First-principles data

Pd6AgHg5 (P2/m), (001) surface
functional: r²SCAN
adsorption energy of the undissociated H2S molecule with the r²SCAN meta-GGA: -0.49 eV

tetragonal GaPd5As (No. 123), (100) facet
functional: r²SCAN
adsorption energy of the undissociated H2S molecule with the r²SCAN meta-GGA: -0.73 eV

tetragonal Pd13Cr3 (No. 139), (102) facet
functional: r²SCAN
adsorption energy of the undissociated H2S molecule with the r²SCAN meta-GGA: -0.76 eV

Pt3Ge2 (Pnma), (102) surface
functional: r²SCAN
adsorption energy of the undissociated H2S molecule with the r²SCAN meta-GGA: -0.41 eV

trigonal AlPt6La2 (No. 164), (10-10) facet
functional: r²SCAN
adsorption energy of the undissociated H2S molecule with the r²SCAN meta-GGA: -0.82 eV

hexagonal Ga2Ni3Tm (No. 191), (0001) facet
functional: r²SCAN
adsorption energy of the undissociated H2S molecule with the r²SCAN meta-GGA: -0.91 eV

Sr3Pd2Zn2P4 (P-3m1), (0001) surface
functional: r²SCAN
adsorption energy of the undissociated H2S molecule with the r²SCAN meta-GGA: -0.39 eV

VCo2Ni (R-3m), (0001) surface
functional: r²SCAN
adsorption energy of the undissociated H2S molecule with the r²SCAN meta-GGA: -0.63 eV

tetragonal Pd8Cr (No. 139), (301) facet
functional: r²SCAN
adsorption energy of the undissociated H2S molecule with the r²SCAN meta-GGA: -0.86 eV

Sr2PdIn3 (Cm), (20-1) surface
functional: r²SCAN
adsorption energy of the undissociated H2S molecule with the r²SCAN meta-GGA: -0.53 eV

tetragonal Zn3PdSc4 (No. 123), (104) facet
functional: r²SCAN
adsorption energy of the undissociated H2S molecule with the r²SCAN meta-GGA: -0.91 eV

Dy2PdGe (P21/m), (100) surface
functional: r²SCAN
adsorption energy of the undissociated H2S molecule with the r²SCAN meta-GGA: -0.77 eV